Computed values

Tl$_{2}$CoBr$_{2}$F$_{2}$ (C2/m)
functional: hybrid DFT (HSE06)
magnitude of the largest Co magnetic moment within atomic spheres: 2.55 Bohr magnetons

CaSn$_{4}$Se$_{5}$ (Immm), mobile holes (h⁺)
functional: r2SCAN+SOC
remark: The undoped crystal's own electrons and holes change the coefficient by 10 μV/K or more up to 10¹⁸ per cm³ at 300 K, up to 10¹⁹ at 600 K and up to 10¹⁹ at 900 K, and the second set's often at heavier doping and lower temperature too. Those values hang on the gap, and on giving electrons and holes the same relaxation time. r2SCAN usually makes a gap too narrow. HSE06 gives these bands a gap of 0.23 eV
maximum power factor divided by relaxation time at 900 K with a Seebeck coefficient magnitude of at least 100 μV/K: 35 ×10¹⁰ W/(m K² s)

BaHf$_{4}$(PO$_{4}$)$_{6}$ (R-3), temp. 300 K
functional: DFT (r2SCAN)
Γ$_{4ph}$ as a percentage of Γ$_{total}$ for heat-carrying phonons: 20
coherence contribution to lattice thermal conductivity in percent: 31

NaNiIrO4 (Imma)
functional: r2SCAN+U
principal EFG component V$_{zz}$ at the Ir site: -10.4 ×10²¹ V/m²
η of the EFG at Ir: 0.06
absolute value of eQV_zz/h at the iridium nucleus: 204 MHz
highest-frequency Ir NQR line: 102 MHz

CsAuPuTe$_{3}$ (P2$_{1}$/m)
functional: r2SCAN+rVV10
principal EFG component V$_{zz}$ at the Au site: 7.94 ×10²¹ V/m²
η of the EFG at Au: 0.78

β-Mg2P2O7 (C2/m), interstitial O
functional: r2SCAN with HSE06 band edges
charge-state transition level (2+/+) referenced to the VBM: 0.35 eV

SrZn$_{2}$As$_{2}$ (P-3m1)
functional: r2SCAN+SOC
remark: The undoped crystal's own electrons and holes change the coefficient by 10 μV/K or more up to 10¹⁹ per cm³ at 900 K, and the second set's often at heavier doping and lower temperature too. Those values hang on the gap, and on giving electrons and holes the same relaxation time. r2SCAN usually makes a gap too narrow. HSE06 gives these bands a gap of 1.05 eV
undoped Seebeck coefficient α at 300 K (scattering rate ∝ DOS): -6 μV/K

KAuThSe$_{3}$ (Cmcm), Mössbauer hyperfine parameters of 197Au
functional: r2SCAN+rVV10
electric quadrupole splitting at the gold nucleus: -1.03 mm/s
principal EFG component V$_{zz}$ at the Au site: -9.44 ×10²¹ V/m²
η of the EFG at Au: 0.41